DFT results

wurtzite AlN (P63mc), Y on Al's site next to a vacancy of Al, charge 0, spin 3/2, about Cs symmetry, nucleus: Al with 4 N at 1.82 to 1.89 Å, 3.19 Å from the atom with the most spin, mean of 2 alike
functional: DFT-HSE06
quadrupole coupling eQVzz/h of ²⁷Al: 4.29 MHz
field-gradient asymmetry η: 0.65
net spin on the atom (in its Voronoi cell): 0.001 electrons
net s spin on the atom (in its PAW sphere): -0.003 electrons
net p spin on the atom (in its PAW sphere): -0.005 electrons
net d spin on the atom (in its PAW sphere): 0.005 electrons